RPBE gives O transport along the (112̄1)/[11̄00] symmetric tilt grain boundary in hexagonal close-packed Ru (remark: the same calculation in r2SCAN missed its lab check) an energy of the substitutional O above the most stable state of O there of 0.00 eV and an energy of the interstitial O above the most stable state of O there of 0.01 eV.